rhombohedral ordered Sc0.5Al0.5N in R-3m was studied in DFT (PBE), where its heat of formation equals -1.5 eV atom⁻¹.

Substitutional N on the O site (N_O) (site 3 of 6) in monoclinic ordered Ga1.5Al0.5O3 in Cm (16.7% N) was studied in DFT (PBE) (remark: doubtful), where its total magnetization of the cell equals 1 μ_B and its largest local magnetic moment (spin contribution) equals 0.735 μ_B.

A (111)-oriented surface of CaF2-type CoSi2 (9.3 Å film) was studied in DFT (PBE), where its N(E) within ~0.2 eV of E_F equals 0.673 states/eV per atom.

A (111)-oriented surface of cubic Cl6Rb2Sb in Fm-3m (17.5 Å film) was studied in PET-OMat-S (machine-learned potential), where its specific surface energy equals 0.0 J m⁻².

monoclinic ordered BiSbSe0.5S1.5Te in Pm was studied in PBE+D3(BJ), where its average volume per atom equals 28 Å3/atom.

A neutral Si self-interstitial (Si_i) in monoclinic GeO6Si2 in C2 (36-atom cell) was studied in HSE06@PBE, where its theoretical occupied-unoccupied gap equals 2.958 eV.

Within DFT-LDA, tetragonal NiPb8PtRh2 in P422 is found to have a N(E) within ~0.4 eV of E_F of 0.551 states/eV per atom and a mixing enthalpy with respect to I422 RhPtPb4 and I422 RhNiPb4 of -0.083 meV per atom.

monoclinic Mo2W in C2/m was studied in DFT (PBE), where its N(E) within ~0.4 eV of E_F equals 0.576 states/eV per atom.

Within rev-vdW-DF2, a two-dimensional crystal of trigonal C3GeSiSn3 in P3m1 (1 layer) (remark: doubtful) is found to have a work function Φ of 4.2 eV.

Within r2SCAN meta-GGA, orthorhombic HfS4Sn in Imma is found to have a heat of formation of -1.1 eV atom⁻¹.

Experiment gives CNb (Fm-3m) a work function of 3.8 eV. Within DFT (PBEsol), a (110)-oriented surface of rock-salt CNb (7.9 Å film) is found to have a work function Φ of 3.9 eV.

Within DFT-LDA, a (100)-oriented surface of tetragonal HfO2 in P4_2/nmc (5.4 Å film) (remark: doubtful: it includes the strain energy of another functional's geometry) is found to have a specific surface energy of 2.3 J m⁻².

Within DFT-LDA, Mg2SnCdSe4 in P4/mmm is found to have a N(E) within ~0.4 eV of E_F of 0.078 states/eV per atom.

In the lab, CTa (phase not stated) shows a mean surface energy of 1.29 J/m² (1373 K). A (001)-oriented surface of rock-salt CTa (13.4 Å film) was studied in DFT (PBE), where its specific surface energy equals 1.4 J m⁻².

A (100)-oriented surface of monoclinic TaW in C2/m (11.2 Å film) was studied in DFT (PBEsol), where its theoretical VBM–CBM gap equals 0.0 eV.

Within rVV10, a two-dimensional crystal of rhombohedral InSbSe3 in R3m (2 layers) (remark: doubtful) is found to have an E_vac − E_CBM of 4.8 eV.

Within LAK, B2 NiMn in Pm-3m is found to have a N(E) within ~0.4 eV of E_F of 0.413 states/eV per atom, a spin polarization ratio near the Fermi energy of -30.93 % and a largest local magnetic moment (spin contribution) of 3.795 μ_B.

monoclinic HfN6Nb4Ta in Pm was studied in DFT (PBE), where its N(E) within ~0.4 eV of E_F equals 0.283 states/eV per atom.

monoclinic NbTa10V in C2/m was studied in PET-OMAD-S (machine-learned potential), where its shear sound speed (polycrystalline) equals 1.317 km/s and its Debye temperature from elastic constants equals 172.1 K.

A two-dimensional crystal of monoclinic ordered WSe1.5S0.5 in Cm (2 layers) was studied in PBE+D3(BJ) (remark: doubtful), where its VBM depth below vacuum equals 5.0 eV.

Within r2SCAN meta-GGA, a (100)-oriented surface of orthorhombic GeSiTi in Fdd2 (3.7 Å film) (remark: doubtful: it includes the strain energy of another functional's geometry) is found to have a specific surface energy of 1.6 J m⁻².

A neutral Te antisite on the Cd site (Te_Cd) (site 5 of 5) in trigonal Cd5HgTe6 in P3m1 (36-atom cell, from the pure elements) was studied in DFT-LDA, where its formation enthalpy equals 2.2 eV.

Within PBEsol+D3, rhombohedral GaSbTe3 in R3m is found to have a theoretical VBM–CBM gap of 0.0 eV.

A neutral Ti antisite on the Pb site (Ti_Pb) (site 2 of 5) in monoclinic ordered PbHf0.2Ti0.8O3 in Cm (25-atom cell) was studied in r2SCAN meta-GGA, where its average outward relaxation of the first-neighbor shell around the defect equals -0.063 Å and its maximum change in position of a host atom equals 0.521 Å.